Calculated properties

RPBE predicts that diffusion of thorium along the Σ3 (111)[1-10] symmetrical tilt grain boundary in face-centered cubic iridium (remark: the same calculation in r2SCAN missed its lab check) has a migration barrier of the pair of substitutional Th and a vacancy on Ir sites (along [1-10]) of 2.24 eV and a migration barrier of the pair of substitutional Th and a vacancy on Ir sites (along [11-2]) of 2.24 eV.